Computed values

Crystal  Method  Hirshfeld charge of Mo in the first product [e]  r(C–H) for the bond formed in the second product [angstrom]  MBO of the newly formed C–H bond in product 2  Hirshfeld charge of the carbon atom in the second product [e]
gas-phase Mo(N(CH3)2)4 + CH3 -> Mo(CH3NCH2)(N(CH3)2)3 + CH4  ωB97X-D3(BJ)  0.73  1.10  1.00  -0.17